## triclinic TaSe2I2 (P-1)
HSE06+D3 results
formation energy: -0.59 eV per atom

## tetragonal La2Sb3Te (P-4m2)
r²SCAN+rVV10 results
formation energy: -0.99 eV per atom